DFT results

ordered In0.25Al0.75P in P-43m, Au interstitial, alloy with an ordered atomic arrangement | DD-RSH-CAM | shortest Au–P separation, defect charge +1: 2.31 Å | shortest Au–P separation, defect charge 0: 2.30 Å | shortest Au–P separation, defect charge -1: 2.32 Å